Computed values

MgGe(BO3)2 [R-3] by AFQMC on cohesion (with the RPA's size correction) -> AFQMC atomization energy per atom 5.96 eV atom⁻¹, relative correlation contribution to the cohesive energy 31 %
NiGaO3 [Ibca] by r2SCAN+U -> maximum local magnetic moment 1.07 μ_B, volume magnetization μ_0M 0.24 T, energetic preference for ferromagnetism over the lowest-lying alternative ordering 8 meV per magnetic atom
defect chalcopyrite ZnGa2Te4 by r2SCAN+rVV10 -> crystal density 5.64 g/cm^3, energy relative to competing phases -17 meV atom⁻¹, atomisation energy per atom 2.98 eV atom⁻¹ [experiment: density = 5.67 g/cm³ (defect chalcopyrite, structure assignment uncertain)]
Ca2NiSi3 (110) [Fmmm], non-spin-polarized by r²SCAN -> surface formation energy 1.1 J/m^2